PBE0-D3(BJ)//ωB97X-D3(BJ) predicts that the gas-phase DEA pathway from Ga(CF<sub>3</sub>)<sub>3</sub> to the fragment anion CF<sub>3</sub>⁻ and its neutral counterpart Ga(CF<sub>3</sub>)<sub>2</sub> (remark: not checked against measurements) has a 0 K thermochemical threshold energy of 1.27 eV.

B2GP-PLYP-D3(BJ)//ωB97X-D3(BJ) gives the gas-phase dissociative ionization e⁻ + Si(tBu)Cl2 → SiCl2 + tBu⁺ + 2 e⁻ (remark: not checked against measurements) a 0 K thermochemical threshold energy of 8.45 eV.

CCSD(T)//ωB97X-D3(BJ) gives the gas-phase dissociative ionization e⁻ + NbF5 → NbF4⁺ + F + 2 e⁻ (remark: not checked against measurements) a 0 K thermochemical threshold energy of 13.52 eV.

B2GP-PLYP-D3(BJ)//ωB97X-D3(BJ) gives the gas-phase dissociative ionization e⁻ + MoOCl(OtBu) → MoCl(OtBu)⁺ + O + 2 e⁻ (remark: not checked against measurements) a 0 K thermochemical threshold energy of 13.93 eV.

PBE0-D3(BJ)//ωB97X-D3(BJ) predicts that e + CFClBrI → F + CClBrI+ + 2e (dissociative ionization, gas phase) has a 0 K thermochemical threshold energy of 11.99 eV.

r2SCAN-D4//ωB97X-D3(BJ) predicts that the ionizing electron collision that splits a free NbCl molecule to give Cl + Nb⁺ + 2e (remark: not checked against measurements; an atom's spin-orbit lowering may be too small) has a 0 K thermochemical threshold energy of 11.58 eV.

r2SCAN-D4//ωB97X-D3(BJ) predicts that the gas-phase ion-pair formation e⁻ + InMe2(iBu) → InMe2⁻ + iBu⁺ (rearranged) + e⁻ (remark: not checked against measurements) has a 0 K thermochemical threshold energy of 7.58 eV.

B2GP-PLYP-D3(BJ)//ωB97X-D3(BJ) predicts that the fragmentation of an isolated SnCl<sub>2</sub>(OH)<sub>2</sub> molecule into SnCl<sub>2</sub>(OH)⁻ and OH upon electron attachment (remark: not checked against measurements) has a 0 K thermochemical threshold energy of -0.23 eV.

B2GP-PLYP-D3(BJ)//ωB97X-D3(BJ) gives the gas-phase dissociative electron attachment e⁻ + Si(O)MeCl → SiOCl + CH3⁻ (remark: not checked against measurements) a 0 K thermochemical threshold energy of 3.64 eV.

r2SCAN-D4//ωB97X-D3(BJ) gives dissociative electron capture by gaseous CH<sub>2</sub>FO to give HCOF + H⁻ (parent molecule: fluoromethoxy radical) (remark: not checked against measurements) a 0 K thermochemical threshold energy of -0.08 eV.

B2GP-PLYP-D3(BJ)//ωB97X-D3(BJ) predicts that the gas-phase dissociative electron attachment e⁻ + InMe2Ph → InMePh⁻ + CH3 (remark: not checked against measurements) has a 0 K thermochemical threshold energy of 1.14 eV.

PBE0-D3(BJ)//ωB97X-D3(BJ) predicts that the gas-phase dissociative electron attachment e⁻ + SiMe(OEt)2 → SiMe(OEt)⁻ + OEt (remark: not checked against measurements; a structure keeps a stray imaginary mode) has a 0 K thermochemical threshold energy of 3.06 eV.

ωB97M-V//ωB97X-D3(BJ) predicts that e + BF(OH)<sub>2</sub> → F + B(OH)<sub>2</sub>+ + 2e (dissociative ionization, gas phase) (remark: not checked against measurements) has a 0 K thermochemical threshold energy of 13.90 eV.

ωB97M-V//ωB97X-D3(BJ) gives the gas-phase dissociative ionization e⁻ + InMe3(NCMe) → InMe2(NCMe) + CH3⁺ + 2 e⁻ (NCMe: acetonitrile) (remark: not checked against measurements) a 0 K thermochemical threshold energy of 12.58 eV.

CCSD(T)//ωB97X-D3(BJ) predicts that the gas-phase dissociative electron attachment e⁻ + MoCl2I → MoClI + Cl⁻ (remark: not checked against measurements) has a 0 K thermochemical threshold energy of 0.37 eV.

PBE0-D3(BJ)//ωB97X-D3(BJ) predicts that the gas-phase dissociative ionization e⁻ + CHF=CF → CHF + CF⁺ + 2 e⁻ (parent molecule: 1,2-difluorovinyl radical) (remark: not checked against measurements) has a 0 K thermochemical threshold energy of 14.23 eV.